## ZrO$_2$(-111) (monoclinic, clean surface), surface Zr atom (bonded to 6 O, and to O of the adsorbate; 0.8 Å below the adsorbate-free surface's top heavy atom; one of 2 alike) beside intact adsorbed acetic acid, coverage 0.75 per nm²
r2SCAN ΔSCF on r2SCAN+rVV10 geometries results
remark: its lab check passed, but had no case like this; at best metastable, as a reacted form is lower; less sure for a transition metal in a compound
Zr 3d5/2 BE shift from the substrate signal: -0.09 eV
initial-state Zr 3d5/2 chemical shift referenced to the substrate signal: -0.27 eV
final-state component of the Zr 3d5/2 CLS (referenced to the substrate line): 0.18 eV